Computed values

ωB97M-V/SMD//B3LYP-D4 with no outer waters gives [Ru(CH2N5)(CH3N5)(OH)2(H2O)2] in aqueous solution (octahedral, doublet, ligand bound by 2 ring N, protonated at ring N; ligand, in any protonation state: 5-aminotetrazolate) a lowest Wiberg bond order from Ru to the ligand's ring N of 0.35, a highest Wiberg bond order from Ru to the ligand's ring N of 0.42, a smallest WBI between Ru and coordinated OH⁻ of 0.63, a largest Ru–hydroxide Wiberg bond order of 0.69, a minimum Ru–water Wiberg bond order of 0.25 and a highest WBI among the Ru–H2O bonds of 0.26.